LAK on r2SCAN+rVV10 geometries run on 2H-MoTe2 (P63/mmc) substitutionally doped with iodine to 5.4×10²⁰ cm⁻³ (2.08% of the tellurium sites), bulk layered structure, periodically repeated neutral impurities, r2SCAN+rVV10 lattice of the pure host, spin-orbit coupling not included (remark: not checked against measurements) finished: I character of the CBM = 1.4 %, spin splitting at the bottom of the conduction band (E_minority − E_majority) = 0.054 eV